DFT results

| Compound | System | Functional | Remark | Shift of the top interface's electron barrier from the stoichiometric interface's [eV] |
|---|---|---|---|---|
| short-circuited Mo(110)/Hf₀.₅Zr₀.₅O₂(001)/Mo(110) capacitor with a polar Pca2_1 film | 8 cation planes, ordered alloy, strained bcc Mo (film lattice), abrupt monodomain, P vs cubic fluorite, top interface with 100% Nb outermost cations and +1/2 O per outermost cation, P away from the top interface | LDA on r2SCAN+rVV10 geometries | not checked against measurements | 0.51 |